DFT results

Crystal & Space group & Theory & Plasma frequency ω$_{p}$ [eV] & Root mean square (RMS) electron velocity on the Fermi surface [×10⁵ m/s] & ρ$_{0λ}$ product [×10⁻¹⁶ Ω m²] & Minimum unscreened plasma frequency [eV] & Plasma frequency along the direction where it is highest [eV] & Best-axis ρλ [×10⁻¹⁶ Ω m²] \\
\hline
GaPtSrGe$_{2}$ & I$\bar{4}$m2 & r2SCAN & 4.28 & 7.43 & 20.8 & 3.13 & 4.75 & 17.4 \\
Mo$_{2}$TaSe$_{6}$ & C2/m & r²SCAN+rVV10 & 1.53 & 3.64 & 77.8 & 0.44 & 2.52 & 29.7 \\
Ga$_{2}$CuPt$_{2}$MnTi$_{2}$ & P$\bar{4}$m2 & r2SCAN & 2.17 & 2.36 & 27.2 & 1.87 & 2.30 & 25.3 \\
SnFe$_{3}$Zr$_{2}$ & P6$_{3}$/mmc & r2SCAN & 2.70 & 3.05 & 22.4 & 2.48 & 3.08 & 20.3 \\